First-principles data

With DFT (r2SCAN), we obtain for Ga2Np (space group P6_3/mmc, No. 194) a mass density of 9.60 g cm⁻³, an energy relative to the most stable decomposition products of 8 meV per atom, a cohesive energy of the solid of 3.89 eV atom⁻¹ and a density of states at the Fermi energy of 0.44 per eV per atom.